[r2SCAN+U+rVV10 with the gap of HSE06, with independent particles] Li₂Mn₂O₇Si₂ (Ama2), gap: HSE06, wavelength: 248, period: 100, width: 30, height: 150: n (film, λ = 248 nm) = 1.87, Im(ñ) of the film at 248 nm = 0.03